FeB2O3F2 (No. 5) by r2SCAN+U => volume 9.7 Å³/atom
orthorhombic barium orthosilicate by HSE => computed band gap 6.42 eV
LaY2Ge6 (No. 115) by r²SCAN => computed band gap 0.00 eV
ordered HfTe0.5S1.5 (No. 164) by rev-vdW-DF2 => formation energy -1.41 eV/atom
RbAg2SbTe4 (No. 121) by r2SCAN+rVV10 => density 5.54 g/cm³, energy above competing phases 113 meV/atom, cohesive energy 2.74 eV/atom
LiRuZnSn (No. 216) by a learned potential, on a structure that the potential relaxed and DFT didn't => volume by a learned potential, on a structure that it relaxed and DFT didn't 15.02 Å³ per atom, formation energy by a learned potential, on a structure that it relaxed and DFT didn't -0.229 eV per atom, energy above rivals by a learned potential, on a structure that it relaxed and DFT didn't 46 meV per atom
K2NiBr6 (No. 225) by r2SCAN+rVV10 => volume 27.9 Å³/atom
RbMnP (No. 129) by HSE => magnetic moment 0.00 μB/atom
Li2Pt (No. 225) by r²SCAN => magnetic moment 0.00 μB/atom
BiReO4(TeO3) (Pmn21) by r²SCAN => density 5.96 g/cm³, cohesive energy 4.63 eV/atom
LiCuGe (No. 129) by r²SCAN => formation energy -0.14 eV/atom
hexagonal tantalum diboride by r²SCAN => magnetic moment 0.00 μB/atom